{"compound": "a-InGaZnO4 at a low density of 4.75 g/cm³", "system": "In atom (bonded to 5 O; to 6 O without the defect; 2.14 Å from the defect) at an O vacancy (charge 0; the missing O was bonded to 1 In, 2 Ga and 1 Zn; nearest metals Ga at 1.6 Å, In at 2.1 Å, Ga at 2.2 Å, Zn at 2.5 Å and Ga at 2.9 Å)", "method": "DFT (r2SCAN)", "remark": "such values missed their lab check, which had only other elements; a learned potential made the glass", "QCC C_Q for In-115 [MHz]": -175, "asymmetry parameter η of the electric field gradient tensor": 0.69}